Crystal	Space group	System	Theory	Remark	Result	experiment
CrSBr	Pmmn	-	rVV10	-	V/N 22.5 Å³/atom	-
CuAuSn	P4/nmm	-	hybrid DFT (HSE06)	doubtful: it includes the strain energy of another functional's geometry	heat of formation 0.03 eV per atom	-
SnSi4C	Imm2	-	DFT (r2SCAN)	-	min. optical phonon freq. at Γ (imag. as negative) 81.60 cm⁻¹	-
Zn2Sn3O8	C2/m	-	DFT (r2SCAN)	-	V/N 12.4 Å³/atom	-
Cs3Au2Br	Immm	at 4 GPa	hybrid DFT (HSE06)	-	min. optical phonon freq. at Γ (imag. as negative) 14.12 cm⁻¹	-
CaTl2SiSe4	I-42m	-	hybrid DFT (HSE06)	-	heat of formation -0.90 eV per atom	-
Ag3SbO4	P-43n	ε_[110] = +1%, uniaxial	hybrid DFT (HSE06)	-	E_strained − E_unstrained 0.104 meV atom⁻¹; uniaxial tensile stress (negative in compression) 0.288 GPa	-
Zn4S3Se	P3m1	-	r²SCAN0+SOC	-	computed Eg (direct) 3.643 eV	-
ZrHf2Ru	P4mm	-	hybrid DFT (HSE06)	-	min. optical phonon freq. at Γ (imag. as negative) 95.80 cm⁻¹	-
NaLi3Be2Te3S	Cm	-	optB88-vdW	doubtful: it includes the strain energy of another functional's geometry	heat of formation -0.87 eV per atom	-
α-TiCu4	-	-	HSEsol	-	computed VBM–CBM gap 0.00 eV	-
NaMnSb	P4/nmm	-	PBEsol+SOC	-	maximum local spin moment 4.018 Bohr magnetons; largest orbital moment magnitude on any atom 0.039 Bohr magnetons	ordered moment 4.08 μB (PbFCl type, for Mn, extrapolated to 0 K)
Y3IrPd2Al3	P-62m	-	DFT (r2SCAN)	-	phonon contribution to the basal-plane electrical resistivity at 300 K 61.22 μΩ-cm; phonon-limited resistivity along the c axis at 300 K 22.05 μΩ-cm; electron-phonon interaction constant lambda 0.383; electronic MFP λe (T = 300 K) 5.162 nm	-
Zr4WCr	P4/mmm	keeping the Ta4WCr lattice	hybrid DFT (HSE06)	-	D(E) averaged from about 0.2 eV below to about 0.2 eV above EF 0.900 states/eV per atom; spin polarization near the Fermi level 0.93 %; maximum local spin moment 2.409 Bohr magnetons	-
BeMg2O3	Imm2	-	PET-OMat-S (machine-learned potential)	-	min. optical phonon freq. at Γ (imag. as negative) 217.7 cm⁻¹	-
TaSnSe2	P-6m2	-	DFT (r2SCAN)	-	D(E) averaged from about 0.2 eV below to about 0.2 eV above EF 0.350 states/eV per atom; Fermi velocity averaged over the Fermi surface 5.555 10⁵ m/s; direction-averaged Drude plasma frequency 4.111 eV; intraband plasma energy for polarisation parallel to the basal plane 4.760 eV; bare c-axis plasma frequency ωp,c 2.319 eV; bulk resistivity × MFP, directional mean 22.05 10⁻¹⁶ Ω m²	-
GeSiC2	P-6m2	ε_[11-20] = +0.5%, uniaxial	PBEsol+D3(BJ)+SOC	-	computed VBM–CBM gap 1.50 eV	-
AgAl4	R-3m	ε_[11-20] = +2%, uniaxial	DFT (LDA)	-	V/N 16.0 Å³/atom	-
MoMn4	I4/m	-	DFT (r2SCAN)	doubtful	mass density 7.090 g cm⁻³; average nearest-neighbour interatomic distance 2.619 Å; lattice constant a 6.752 Å; unit-cell edge length c 3.244 Å; ⟨d⟩ from the Mn site to its 14 NNs 2.864 Å	-
MgScPtAu	F-43m	-	HISS	without LO-TO splitting	ω_max(Γ) 272 cm⁻¹	-
Ag2Ni3Sn2	R-3m	-	DFT (PBEsol)	-	compression modulus 131 GPa	-
C54 TiGe2	Fddd	-2% biaxial strain in the (100) plane	DFT (LDA)	-	D(E) averaged from about 0.2 eV below to about 0.2 eV above EF 0.324 states/eV per atom; E_strained − E_unstrained 13.33 meV atom⁻¹; avg. in-plane stress (+ = tension) -7.261 GPa	-
Sc2InAlN4	P4mm	-	DFT (r2SCAN)	-	heat of formation -1.31 eV per atom	-
Ti2Mo	C2/m	-	hybrid DFT (HSE06)	-	computed VBM–CBM gap 0.00 eV	-